Simulation summary

Crystal; Symmetry; Case; Theory; Remark; Result
Si-terminated fluorite CoSi2(111) with an ordered adlayer of one O atom per primitive surface cell; -; cut with its top layer 0.77 Å above the next (Co) layer, primitive surface cell; PBEsol + Boltzmann transport; "the same calculation in r2SCAN missed its lab check on pure metals; the layer's order was imposed; the layer has no moiré or disorder to scatter from"; "drift-momentum loss fraction 1 − p on electron scattering (specular = 0) 0.336; surface-scattering contribution to the resistivity–thickness product per surface, thick-film limit 6.25 μΩ cm nm"
aqueous half-reaction [MoO3F(H2O)]⁻ + H2O + e⁻ ⇌ [MoOF(OH)4]²⁻; -; -; ωB97M-V/SMD//B3LYP-D4 with no outer waters and a literature proton hydration energy; "this method missed its lab check; the method's mean absolute error on like measurements is 0.49 V"; standard redox potential (vs. SHE) -0.75 V
SiCl3F surface species on a TaSi2(10-12) slab with silicon termination; -; -; optB88-vdW//rev-vdW-DF2; the same calculation in rev-vdW-DF2 missed its lab check on binding energies; "adsorption Gibbs free energy ΔG_ads(T, p) at T = 200 °C and p = 10 Pa, harmonic approximation 0.71 eV; adsorption Gibbs free energy ΔG_ads(T, p) at T = 300 °C and p = 10 Pa, harmonic approximation 0.94 eV; adsorption Gibbs free energy ΔG_ads(T, p) at T = 400 °C and p = 10 Pa, harmonic approximation 1.18 eV"
cubic Y2O3; Ia-3; interstitial K, with the pure elements as reservoirs; HSE06 hybrid DFT; "a lower state may be missing; not checked against measurements"; "defect formation energy at mid-gap 2.66 eV; favored charge state for the Fermi level at the gap center 1 e; formation energy at the VBM for charge state +1 -0.17 eV; formation energy at the VBM for charge state 0 4.61 eV"
SiO2 on Si3N4; -; "N atom (bonded to 1 H at 1.01 Å and 2 Si at 1.70 to 1.74 Å; 5.1 Å from the defect's centre; 2.9 Å into the amorphous Si3N4 from the interface) at an N vacancy (charge -3; 5.8 Å into the amorphous Si3N4 from the interface) in a stack"; r2SCAN ΔSCF on HSE06 geometries; "atoms' shifts narrowly missed their lab check; one small model of the interface; atoms move off their sites"; ΔE_B(N 1s) relative to the same atom in the defect-free system -0.67 eV
a-Si3N4 with 4.3 NH2/nm² and 4.3 NH/nm²; -; "reaction RuO4 → RuO4* (in which the surface's Si-N bond parts) at a full inhibitor layer of HCOOH (bound by HCOOH + NH2* → CHO2* + NH3; 4.3 per nm²), 1.16 nm² surface unit cell"; optB88-vdW//r2SCAN+rVV10; "not checked against measurements; from a constrained structure, not a true saddle; its edge-sharing tetrahedra may be unusually reactive; one patch of a glass that a learned potential made; other bonds change too; the slab has a lower form"; "E_TS − E(separated reactants) 3.10 eV; transition-state energy relative to the adsorbed state 3.70 eV; change in transition-state energy due to the inhibitor (inhibited − uninhibited, most favorable site on each) 2.91 eV"
initially bare Si(100), with buckled dimers (p(2×2)), then modified (added F: 1.7 per nm²); -; recoil ejection of F from the surface, kick along the outward normal to the F atom, which has 1 F-Si bond to the surface and is outermost, 1.18 nm² cell at 0 K, one trajectory after a recoil of 6.785 eV; r2SCAN molecular dynamics; -; "mag. moment on the F (atomic spheres, 6.78 fs) 0.00 Bohr magnetons; mag. moment on the F (atomic spheres, 14.93 fs) 0.00 Bohr magnetons; mag. moment on the F (atomic spheres, 23.28 fs) 0.00 Bohr magnetons; mag. moment on the F (atomic spheres, 35.69 fs) 0.44 Bohr magnetons; mag. moment on the F (atomic spheres, 50.7 fs) 0.50 Bohr magnetons; mag. moment on the F (atomic spheres, 67.66 fs) 0.53 Bohr magnetons"
BaPtCd2; #63; r²SCAN geometry, a < c < b setting; PBEsol + Boltzmann transport with a constant mean free path; "the same calculation in r2SCAN missed its lab check; a component's sign depends on the scattering that is assumed; so anisotropic that a polycrystal's value can lie far from the mean"; "weak-field ordinary Hall coefficient at 295 K with the magnetic field along the a axis 6.11 ×10⁻¹⁰ m³/C; ordinary Hall coefficient R_0 at 295 K in a weak field parallel to b (negative for electron-like carriers) 0.311 ×10⁻¹⁰ m³/C; initial slope dρ_H/dB of the ordinary Hall resistivity at 295 K for B ∥ c (negative if electron-like) -1.78 ×10⁻¹⁰ m³/C; 295 K ordinary Hall coeff. (low field, avg. over directions, − for electrons, + for holes) 1.55 ×10⁻¹⁰ m³/C"
pre-reaction complex of the gas-phase reaction Al(CH3)3 + HOSiH2OSiH2OH → Al(OSiH2OSiH2OH)(CH3)2 + CH4; -; "singlet; second reactant: a molecular model of a pair of neighbouring silanols; surface modeled: silica"; PBE0-D3(BJ)//ωB97X-D3(BJ); not checked against measurements; enthalpy minus the summed enthalpies of the isolated reactants, all at 298 K -78.2 kJ mol⁻¹
amorphous multicomponent oxide with In, Ga and Zn cations in a mole ratio of 10:1:1; -; "O atom (bonded to 4 In; 2.86 Å from the defect) at interstitial H (charge -1; as a hydroxyl; nearest metals In at 2.4 Å, In at 2.5 Å, In at 2.6 Å, In at 2.9 Å and In at 3.1 Å)"; r2SCAN meta-GGA; "such values missed their lab check; a learned potential made the glass; it may ionize in a larger cell; metals trap two of the electrons, and in HSE06 such forms are almost never as stable as charge +1"; "¹⁷O C_Q 2.04 MHz; η_Q 0.21"
reaction Ru(MeCp)2(g) + 24 H2O(g) → Ru(s) + 12 CO2(g) + 31 H2(g); -; -; CCSD(T) with measured sublimation enthalpies; -; heat of reaction at 298 K (ΔH) 10.40 eV
pseudomorphic Hf film on W(100); -; -; r2SCAN+rVV10; -; in-plane misfit strain with respect to fcc (100) of the same atomic volume (positive in tension) 0.4 %
gaseous Nb(OEt); -; name: ethoxoniobium; B2GP-PLYP-D3(BJ)//ωB97X-D3(BJ); not checked against measurements; "vertical ionization energy 6.40 eV; adiabatic IP 5.87 eV"
amorphous InGaZnO4 of low density (4.75 g/cm³); -; "Ga atom (neighbours O at 1.81, 1.87 and 1.87 Å; H at 1.61 Å; nearest metal Zn at 3.03 Å; 1.61 Å from the defect) at an O vacancy holding one H (charge -1; as H on metal; the missing O was bonded to 2 Ga and 1 Zn; nearest metals Zn at 1.7 Å, Ga at 1.7 Å, Ga at 2.9 Å, Ga at 3.5 Å and In at 3.8 Å)"; HSE06 ΔSCF on r2SCAN geometries; "not checked against measurements; a learned potential made the glass; metals trap two of the electrons, and in HSE06 such forms are almost never as stable as charge +1; without the cell's charged background, about 0.2 eV higher per unit of positive charge"; gallium 2p core-level binding energy minus its mean value in the film without defects -0.24 eV
bare Rh(111); -; "reaction OMe* + H* → MeOH (ligand's removal by adsorbed hydrogen; following MeOH → OMe* + H*), 0.99 nm² cell"; RPBE//r2SCAN+rVV10; "not checked against measurements; its electronic state is in doubt; r2SCAN+rVV10's magnetism here may be an artefact"; "reaction energy ΔE_r to the isolated products -0.13 eV; reaction energy with products still adsorbed -0.12 eV; desorption energy of the gaseous product -0.01 eV"
Al substituting for Ru at the metastable form of the coincidence interface of RuAl(110) with O-terminated α-quartz SiO2(0001); -; single antisite per 1.26 nm², domain-matched 10:6 in surface cells, rotated 0°, residual strain of 1.1% and -1% in the SiO2; DFT (PBEsol); "not checked against measurements; an idealized interface, with no sites tried inside the SiO2; the partner has distorted; the clean interface may be only metastable; the interface was relaxed in a higher electronic state"; E_seg at the most stable segregation site, relative to a substitutional site in bulk RuAl (negative if bound) -3.20 eV
CaZnGe; #194; structure optimized with r2SCAN; r2SCAN+SOC; -; average Fermi velocity 4.18 ×10⁵ m/s
Hf0.5Zr0.5O2:Co (Pca2₁, 6.25% cation-site substitution, 3.12% of O sites vacant for charge balance); -; mechanically free, single Hf15Zr15Co2O62 SQS, monodomain, long axis as 1, polarization as 3, sign of P taken from the fluorite reference; r2SCAN+rVV10; not checked against measurements; "elastic stiffness C11 357 GPa; elastic stiffness C22 379 GPa; elastic stiffness C33 389 GPa; elastic stiffness C23 132 GPa; elastic stiffness C13 115 GPa; elastic stiffness C12 146 GPa"
amorphous In-Ga-Zn oxide (In:Ga:Zn = 4:2:3); -; "O atom (bonded to 2 In and 1 Ga; 3.19 Å from the defect) at an O vacancy holding two H (charge 0; as two H on metals; the missing O was bonded to 2 In and 2 Ga; nearest metals Ga at 1.7 Å, Ga at 2.2 Å, In at 2.4 Å, In at 2.4 Å and Zn at 3.6 Å)"; r2SCAN meta-GGA; "not checked against measurements; a learned potential made the glass; with the core hole its sign may differ"; "O 1s binding energy shift without final-state effects, relative to the O average in the defect-free film -0.24 eV; change in the atom's initial-state O 1s binding energy on introducing the defect 0.20 eV"
carbon-depositing step CNH* → NH* + C* on mixed aluminum/iridium-terminated IrAl(110); -; -; optB88-vdW//rev-vdW-DF2; not checked against measurements; reaction energy with each species adsorbed separately 0.77 eV
GaN (P63mc) with Mg on 6.25% of the Ga sites (2.7×10²¹ cm⁻³); -; periodic array of neutral dopants, at the undoped r2SCAN lattice, no spin-orbit coupling; HSE06 on r2SCAN geometries; this method missed its lab check; "calculated hole-induced band gap change in the pristine host (jellium model, equal carrier density) -0.048 eV; absorption-edge upshift ΔE (undoped host + jellium, same hole concentration p) 0.483 eV; optical effective mass for the same hole doping modelled by a uniform neutralising background instead of dopants 1.26 m_e; unscreened plasmon energy of the undoped host at matched hole density in a homogeneous neutralizing background 1.74 eV"
isolated neutral Br–In atom pair; -; lowest-energy electronic solution found, classical scattering integral over the repulsive part of the pair potential, Br impact on In at rest, energy as E_lab; scalar-relativistic r2SCAN; not checked against measurements; "stopping cross section due to elastic nuclear collisions at 170 eV 397 eV Å²; stopping cross section due to elastic nuclear collisions at 509 eV 756 eV Å²; stopping cross section due to elastic nuclear collisions at 1696 eV 1420 eV Å²; stopping cross section due to elastic nuclear collisions at 5088 eV 2220 eV Å²"
gas-phase dissociative ionization e⁻ + MgH(OEt) → Mg(OEt) + H⁺ + 2 e⁻; -; -; r2SCAN-D4//ωB97X-D3(BJ); not checked against measurements; thermochemical threshold E_th(0 K) 16.43 eV
clean Si(001)-(2×1) with a top layer of Ge; -; reaction Pb (adatom) + Ge (top layer) → Pb (top layer) + Ge (adatom) (an adatom's exchange into the top layer), surface cell area 2.36 nm²; r2SCAN+rVV10; "not checked against measurements; a spin crossing wasn't calculated; a structure isn't fully relaxed; its electronic state is in doubt"; "activation energy 1.43 eV; E_a,rev 0.67 eV"
the gas-phase dissociative ionization e⁻ + CF3CF2CH3 → C2F5⁺ + CH3 + 2 e⁻; -; parent molecule: 1,1,1,2,2-pentafluoropropane; CCSD(T)//ωB97X-D3(BJ); -; thermochemical threshold E_th(0 K) 13.52 eV
a single Ru adatom at an A step (with a square microfacet) of Ir(111); -; -; transition-state theory on PBEsol with r2SCAN+rVV10's prefactor; "the same calculation in r2SCAN+rVV10 missed its lab check on barriers; functionals disagree on its spin; the prefactor is assumed, and may be tenfold off"; "step-edge exchange rate per path for adatom descent at 25 °C 99 s⁻¹; step-edge exchange rate per path for adatom descent at 100 °C 12000 s⁻¹; step-edge exchange rate per path for adatom descent at 250 °C 2.9e+06 s⁻¹; step-edge exchange rate per path for adatom descent at 400 °C 6e+07 s⁻¹"
hydrolytic cleavage of the silicon–germanium bond of the SiGe model compound SiH2(OH)-GeH3 by H2O in an aqueous medium; -; associative pathway in pure water, 3 extra explicit H2O; B3LYP-D4/C-PCM; "this method missed its lab check; ωB97M-V's barriers for Ge and SiGe are far above those from measured etch rates"; Gibbs free energy rise ΔG (25 °C, between the two barrier-defining points of ωB97M-V) 99.2 kJ mol⁻¹
Co substituting for Al at the (211) twin boundary in θ-CuAl2; -; A = 0.74 nm² per solute; r2SCAN meta-GGA; not checked against measurements; E_seg at the most stable segregation site, relative to a substitutional site in bulk CuAl2 (negative if bound) -0.75 eV
SiOCH model surface of methylated a-SiO2 (2.8 Si-CH3/nm², 1.4 OH/nm²); -; "reaction C-H* + RuO4 → C-(RuO4·H)* at a full inhibitor layer of octylphosphonic acid (bound by OctPO3H2 + OH* → PC8H18O3* + H2O; 0.7 per nm²), supercell area 1.45 nm², p_gas = 10 Pa"; transition-state theory on ωB97M-V//r2SCAN+rVV10; "not checked against measurements; an unconfirmed saddle; one patch of a glass that a learned potential made; the slab may have a lower form; with estimated vibrations"; log10[k(250 °C)/s⁻¹] for the adsorbed precursor state reacting 0.9
reaction HMe-amd* → Me-amd* + H* on Sc/Si-terminated ScSi(010) (axes c < a < b); -; HMe-amd: N,N'-dimethylacetamidine, Me-amd: N,N'-dimethylacetamidinate; RPBE//rev-vdW-DF2; the program warned about an electronic state; "reaction barrier measured from the adsorbed reactant 0.42 eV; energy of the activated complex relative to the reactant in the gas phase -0.14 eV"
H-covered GaN(0001), strained by +3.0% in its plane; -; reaction H* + H* → H2(g) (recombinative desorption) at two neighbouring top atoms (Ga-H and Ga-H), θ_H = 0.75 ML, cell area 1.11 nm²; r2SCAN+rVV10; this method missed its lab check on barriers; "activation energy 2.46 eV; backward barrier from the adsorbed products 0.33 eV"
gaseous tBu⁻; -; anion of: tert-butyl radical; ωB97M-V//ωB97X-D3(BJ); the ion is at best metastable; ground-state multiplicity 1